Calculated properties

HfO2 (Pca21), Sr on Hf's site next to Ti on Hf's site, in its lowest form at each charge by r²SCAN (remark: the pair may not be bound; not checked against measurements) => transition level above valence band (-3/-4) 4.83 eV, pressure coefficient of the transition level's height above the valence band (-3/-4) 27 meV/GPa, pressure coefficient of the transition level's depth below the conduction band (-3/-4) -16 meV/GPa
3C-SiC (F-43m), C on Si's site next to a vacancy of Si, in its lowest form at each charge by DD-r2SCAN (remark: the spin is unsure; not checked against measurements) => transition level above valence band (0/-1) 1.70 eV, pressure coefficient of the transition level's height above the valence band (0/-1) -5 meV/GPa, pressure coefficient of the transition level's depth below the conduction band (0/-1) 4 meV/GPa